DFT results

Within vdW-DF3-opt2, Sr-site Ba in Au1 Si1 Sr1 [P3̄m1] (1 of 18 replaced) is found to have an average DOS within approximately ±0.4 eV of the Fermi level of 0.632 states/eV per atom.
Co2Pd4Ni5 [C2/m] was studied in HSE06 (remark: doubtful: the cells may be in different spin or electronic states, so their differences needn't come from the stated change), where its average DOS within approximately ±0.4 eV of the Fermi level equals 0.329 states/eV per atom and its spin polarization around the Fermi energy equals -31.68 %.